compound & space group & case & theory & workfunction [eV] \\
\hline
Sc$_2$InN$_3$ & P-3m1 & (10-10) slab, 5.6 Å film & r²SCAN & 2.8 \\